The initial uptake of MoCl5 with no inhibitor on bare Mo(110) versus α-cristobalite SiO2(101) with 4.9 Cl per nm² (precursor partial pressure 10 Pa) was studied in transition-state theory on rev-vdW-DF2//r²SCAN+rVV10 (no better than guessing on published processes) (remark: this method missed its lab check on sticking probabilities; first steps on ideal surfaces, not a film's selectivity; the limits are for a further step that takes 1 s or no time; this approach missed its lab check on selectivity; uptake on Mo(110) may be too high), where its lower limit of log10 of the uptake rate on Mo(110) over that on chlorinated cristobalite (400 °C) equals 13.6, its lower limit of log10 of the uptake rate on Mo(110) over that on chlorinated cristobalite (550 °C) equals 12.0, its upper limit of log10 of the uptake rate on Mo(110) over that on chlorinated cristobalite (400 °C) equals 14.9 and its upper limit of log10 of the uptake rate on Mo(110) over that on chlorinated cristobalite (550 °C) equals 15.1.